Simulation summary

4H-silicon carbide, Au_Si defect, 4H polytype, charge -2, spin 1/2, on the hexagonal site of Si, about Cs symmetry, nucleus: C with 4 Si at 1.87 to 1.90 Å, 4.79 Å from the atom with the most spin, mean of 4 alike | r2SCAN on HSE06 geometries (remark: in a test radical the isotropic part was over 25% off the all-electron value) | isotropic ¹³C hyperfine coupling a: 5.50 MHz | axial ¹³C hyperfine coupling b (A∥ = a + 2b): 1.30 MHz
cubic diamond (carbon), O_C-S_C, charge +1, spin 1/2, about Cs symmetry, nucleus: C with 4 C at 1.50 to 1.56 Å, 1.5 Å from the atom with the most spin | DD-PBE0 on HSE06 geometries | isotropic ¹³C hyperfine coupling a: -15.9 MHz | axial ¹³C hyperfine coupling b (A∥ = a + 2b): 0.84 MHz | net spin on the atom (in its Voronoi cell): -0.007 electrons